Q: What does HSE06@PBE give for neutral antisite sulfur on the selenium sublattice (SSe) in monoclinic Ge₃SSeTe [Cm] (24-atom cell)?
A: The calculated width of the largest electronic gap close to EF is 0.590 eV and the calculated E_gap (HOMO-LUMO) is 0.590 eV.

Task: estimate the PBEsol result for the (11-20) surface of MgZnSSe [R3m] (4.0 Å film).
Answer: electron affinity χ 3.4 eV

Q: What does PBEsol give for a neutral H interstitial in NbMoS4 [P-6m2] (24-atom cell, from the pure elements) (remark: doubtful: it includes the strain energy of another functional's geometry)?
A: The defect formation enthalpy ΔHf is -0.5 eV.

Task: estimate the LDA result for the (100) facet of tetragonal GeSc₂Te₄ [I4̄m2] (5.8 Å film).
Answer: ionisation energy 5.1 eV